missing Si atom close to the Si₄O₅N₂/Si(001) heterointerface, 5.0 Å on the Si side of interface 2, site bonded to 4 Si atoms by HISS (remark: one site in one model; a nearby site is lower; a lower state of another sort isn't counted; the same calculation in HSE06 missed its lab check) -> defect level (+2/0) above E_V of silicon 0.03 eV
α-quartz silicon dioxide, complex of a N-on-O substitution and interstitial Na, charge 0, atom: Si with 1 N at 1.63 Å and 3 O at 1.65 Å, 1.6 Å from the defect by HSE06 ΔSCF on r2SCAN geometries (remark: such values missed their lab check; the frozen core may make Si's shifts 10 to 20% too large) -> change in silicon 2p binding energy from its perfect-crystal value -1.40 eV
β-Si3N4(10-10) with 4.5 NH2 and 4.5 NH per nm², etch step (*N)3Si(NH2) + H2O(g) → (*N)3Si(OH) + NH3(g) (H2O replacing NH2), 1.32 nm² cell by r2SCAN+rVV10 (remark: not checked against measurements) -> ΔE_ads prior to reaction (< 0 when bound) -0.59 eV, E(separated products) − E(separated reactants) -0.66 eV, energy of reaction for the most favourable site examined, with reactants and products at infinite separation -0.79 eV, energy of reaction from infinitely separated reactants to surface-bound products prior to desorption -1.08 eV, desorption energy of the gas-phase product 0.42 eV
zinc-blende InP in F-43m, B on P's site by r2SCAN+rVV10 (remark: the spin is unsure) -> unpaired-electron count n_unp at a net charge of -1 1, unpaired-electron count n_unp at a net charge of -2 0.0, local magnetic moment on the B atom in charge state -1, within its PAW sphere 0.15 μB
Si at the Σ13 (510)[001] symmetric tilt grain boundary in bcc Mo, substituting on the most open Mo site, one solute atom per 0.76 nm² by r2SCAN (remark: this method missed its lab check) -> E_seg relative to a substitutional site in bulk Mo (negative if bound) 0.45 eV
WC in P-6m2, Cu migration by the vacancy mechanism, on W's site, paired with a vacancy of W by PBEsol on r2SCAN geometries (remark: not checked against measurements) -> vacancy–solute binding energy, positive for attraction 0.60 eV
gaseous NbH, name: niobium monohydride by binary-encounter-Bethe (BEB) theory on Hartree-Fock orbitals with an ωB97M-V threshold (remark: not checked against measurements; Hartree-Fock's electronic state may differ from DFT's) -> peak electron-impact total ionization cross section (TICS) 6.99 Å², electron kinetic energy at the ionisation cross-section peak (E_peak) 52 eV
adsorbate-free W(100), one impact of a neutral 8 eV He atom, incident along the normal, on a line that passes 1.27 Å from W at the top and 1.01 Å from W 1.5 Å below the top, slab at 0 K by r2SCAN molecular dynamics (remark: not checked against measurements; one trajectory, not a mean) -> number of unhealed bond breaks in the slab 0.00
the reaction Ta(CH3O)* → Ta* + CH3O* on N-terminated ε-TaN(10-11) by optB88-vdW//rev-vdW-DF2 (remark: this method puts whole depositions too far uphill) -> Δ_rE for separately adsorbed species 0.47 eV
clean TiN(100), reaction [C6H18NSi2]* + Ru(EtCp)2 → EtCp* + [C6H18NSi2]Ru(EtCp) (Ru(EtCp)2 = bis(ethylcyclopentadienyl)ruthenium) at a full inhibitor layer of hexamethyldisilazane (bound by SiMe3(NHSiMe3) → Si2C6H18N* + ½ H2; 1.7 per nm²), at a gas pressure of 10 Pa, in a 1.78 nm² simulation cell by transition-state theory on optB88-vdW//r2SCAN+rVV10 (remark: not checked against measurements; from a constrained structure, not a true saddle; its electronic state is in doubt; the final products' energy is unknown; with estimated vibrations) -> log10 of the net rate per site in s⁻¹ at 150 °C, for this reaction in the absence of competing ones -61.3, log10 of the net rate per site in s⁻¹ at 250 °C, for this reaction in the absence of competing ones -49.7, log10 of the net rate per site in s⁻¹ at 350 °C, for this reaction in the absence of competing ones -41.8
acetylacetone (enol) adsorbed on fluorinated monoclinic ZrO2(-111), with 18.0 F per nm², coverage 0.75 per nm², intact by RPBE-D3//r2SCAN+rVV10 (remark: not checked against measurements; the surface is metastable, as it has a lower form; a bond of the surface opens) -> adsorption energy (negative if bound) -0.91 eV
amorphous In-Ga oxide (In:Ga = 2:1), In atom (bonded to 6 O; 3.44 Å from the defect) at an O vacancy holding one H (charge +1; as H on metal; the missing O was bonded to 2 In and 1 Ga; nearest metals In at 2.0 Å, In at 2.1 Å, Ga at 2.8 Å, In at 3.1 Å and Ga at 3.2 Å) by HSE06 on r2SCAN geometries (remark: such values missed their lab check, which had only other elements; a learned potential made the glass; includes a lasting rearrangement of the glass) -> C_Q(¹¹⁵In) 158 MHz
otherwise H-covered Si(001)-2×1, band of the symmetric Si-H stretch of SiH3 bonded to Si (one mode per cell) at the reacting site after the step Si2H6(g) → Si2H5* + H* (at the two atoms of one dimer (bare Si and bare Ge)), 2.4 nm² cell by r2SCAN+rVV10 (remark: not checked against measurements; this method's intensities are noisy on Si and Ge, and weak ones by twofold or more; the product may have lower forms) -> surface-normal component of the infrared intensity per cell 0.2 km/mol
amorphous InGaZnO₄ with a low mass density of 5.24 g cm⁻³, nearest metal to an H on metal at an O vacancy holding one H (charge +1) by LAK ΔSCF on r2SCAN geometries (remark: not checked against measurements; a learned potential made the glass; some sites aren't minima in HSE06; some sites include a lasting rearrangement of the glass) -> 1-standard-deviation spread of the Ga 2p XPS chemical shift over the 13 sites at which that atom is gallium 0.24 eV, 1-standard-deviation spread of the Zn 2p XPS chemical shift over the 7 sites at which that atom is zinc 0.30 eV
O vacancy with added N near the amorphous Al₂O₃/amorphous InGa₃Zn₂O₈ interface, 0.7 Å into the a-Al₂O₃ from interface 1 by HISS (remark: one site in one model; includes a wider rearrangement of the stack; its depth differs with its charge; the same calculation in HSE06 missed its lab check) -> (+3/+2) charge transition level above the a-InGa₃Zn₂O₈ VBM 1.20 eV
polar orthorhombic (Pca21) ZrO2 with Al on 6.25% of the cation sites, Ge on 3.12% of the cation sites and compensating vacancies on 1.56% of the O sites, stress-free, one quasi-random Zr29Al2GeO63 cell, single domain, axis 1 the long one and 3 along the polarization as counted from fluorite by HSE06 (remark: not checked against measurements; the polar phase is strongly distorted) -> elastic stiffness C44 72 GPa, elastic stiffness C55 36 GPa, elastic stiffness C66 74 GPa
WSi2 in I4/mmm, free-standing 0.39 nm thick (001) film, 3 atomic layers, both faces Si-terminated and cut 1.29 Å above the next W layer by PBEsol + non-self-consistent spin-orbit coupling on rescaled r2SCAN geometries (remark: a lower magnetic state may have been missed) -> electronic density of states at the Fermi energy, N(E_F) 1.18 states/(eV atom)
isolated neutral Pb–Bi atom pair, most stable electronic state found, E = 0 for the dissociated atoms by scalar-relativistic LDA (remark: not checked against measurements; lacks spin-orbit coupling, which matters here) -> two-body interaction energy at 2 Å separation 3.010 eV, two-body interaction energy at 2.2 Å separation -0.945 eV, two-body interaction energy at 2.4 Å separation -2.506 eV, two-body interaction energy at 2.6 Å separation -3.101 eV
ZnEt2 adsorbed on hydroxylated wurtzite ZnO(0001), with 5.6 bridging OH per nm², coverage 0.92 per nm², reacted: split into ZnC2H5 (on O) and C2H5 (on Zn), 1 Zn-C bond opened by RPBE-D3//r2SCAN+rVV10 (remark: not checked against measurements; the slab has an unscreened polarization field; other products may be lower) -> energy of reactive adsorption from the gas phase, negative for exothermic adsorption -1.95 eV
EI fragmentation of gaseous Mo(CO) to Mo⁺ (Mo(CO) + e⁻ → Mo⁺ + CO + 2e⁻) by CCSD(T)//ωB97X-D3(BJ) (remark: not checked against measurements) -> 0 K thermochemical threshold energy 7.39 eV
F interstitial in a TiN(001)/amorphous SiO₂/TiN(001) stack containing 1.7 additional O per nm², interface 1, 2.0 Å from the electrode's surface plane, 8.6×10¹³ /cm² by r2SCAN (remark: one site in one model) -> Bader charge transfer from defect to electrode, in electrons gained by the electrode -0.72, d(F–Si), shortest bond of the F atom 1.74 Å, Bader charge of the F atom -0.84 e
clean Cu(110) surface after uptake of 2.8 I atoms/nm², removal of one surface atom as CuI(g), surface unit cell of 0.72 nm² by RPBE//r2SCAN+rVV10 (remark: not checked against measurements; an upper bound) -> minimum removal energy over the sites sampled, any ligands coming from the surface 2.87 eV
a 6-atom W cluster on Pt(111), unreacted with the surface by r2SCAN+rVV10 (remark: this method missed its lab check; rests on an intact structure that is metastable against reacting with the surface; the program warned about an electronic state) -> energy of the heaped or upright form less the flat-lying form 0.21 eV
the gas-phase reaction Nb(NtBu)(NEt2)3 → Nb(NtBu)(NHEt)(NEt2)2 + C2H4 by r2SCAN-D4//PBE0-D3(BJ) (remark: not checked against measurements) -> ΔH‡_298K for a single step 258.0 kJ/mol